DFT results

According to r2SCAN+rVV10, intermetallic Nb₂WMo₈(0 0 1) (space group C2/m) (13.6 Å thin film) has a work function Φ of 3.77 eV. According to PBEsol, a Zn_Al center (next to 8 Al and 4 V) in intermetallic VAl₂ (space group Fddd) (1 of 32 replaced) (remark: doubtful: it relaxed to a cell whose proportions differ from the given one's by over 8%) has a ΔE_sub of 0.06 eV. According to HSE06, As₂In₂ORb₂(0 1 0) (space group C2/m) (10.7 Å thin film) has a theoretical bandgap of 1.39 eV. According to LDA, a Cl_Se center in H₂ILiSe (space group Pmma) (1 of 8 replaced) (remark: doubtful: it includes the strain energy of another functional's geometry) has a ΔE_sub of 0.98 eV. According to PBEsol, ordered Na₀.₇₅Li₀.₂₅O (space group Cm) has an ε∞ (isotropic average) of 2.543 and a mean long-wavelength refractive index of 1.595. According to r2SCAN+SOC, a (1 0 0)-oriented surface of YPt₂Si (yttrium platinum silicide) (space group Pnma) (7.3 Å thin film) has a specific surface energy of 1.89 J/m². According to HLE17, C substituting for N (next to 3 Nb and 3 Ta) in TaNbVN3 (space group P3m1) (8.33% C) has a reflectance at 589 nm of 44.64 %, a refractive index at a wavelength of 589 nm of 3.868, an optical extinction coefficient at a wavelength of 589 nm of 2.062, a refractive index at a wavelength of 193 nm of 2.057 and an optical extinction coefficient at a wavelength of 193 nm of 2.678. At the r2SCAN+D3(BJ) level, the (101) surface of Cs3Au2Br (space group P4/mmm) (8.0 Å film) shows a theoretical bandgap of 1.78 eV. According to r²SCAN, a neutral Ni_Ag center in intermetallic Ni₂AgAl₃ (space group P3m1) (24-atom host supercell) has a density of electronic states g(E) within roughly 0.4 eV on either side of the Fermi level of 0.494 states/eV per atom. According to r2SCAN+D3(BJ), a K_Ba center (12-fold site) in Ba₂Ta₂O₇ (barium tantalum oxide) (space group Cmcm) (1 of 8 replaced) has a ΔE_sub of 4.81 eV. At the LDA level, an Al_Si center in Y₃Si₂ (yttrium silicide) (space group P4/mbm) (12.5% Al doping) shows a density of electronic states g(E) within roughly 0.4 eV on either side of the Fermi level of 0.858 states/eV per atom. According to HSE06, a (0 1 0)-oriented surface of Au₃In₅Sb (gold indium antimonide) (space group Imm2) (7.0 Å thin film) has a theoretical bandgap of 0.00 eV. At the r²SCAN level, KScSeTe(112̄0) (space group R3m) (4.1 Å thin film) shows an E_vac − E_CBM of 2.83 eV. According to HSE06, intermetallic SrCa₄Mg(1 1 0) (space group P4/mmm) (8.5 Å thin film) has a work function Φ of 2.79 eV. According to rMS-RPBEl, a neutral N interstitial in CaW2B6 (space group Immm) (27-atom cell, from the pure elements) (remark: doubtful: it includes the strain energy of another functional's geometry) has a formation energy of 1.82 eV. At the r²SCAN level, Se substituting for As in La2AsSb (space group R-3m) (1 in 7) shows a ΔE_sub of -1.26 eV.